Simulation summary

crystal, symmetry, functional, remark, mean atomic volume [Å^3/atom]
CuAu-ordered Ga2PAs, P-4m2, GFN1-xTB (tight binding), -, 23.2
W2S3Se, No. 10, GFN1-xTB (tight binding), doubtful: it relaxed to a cell whose proportions differ from the given one's by over 8%, 17.5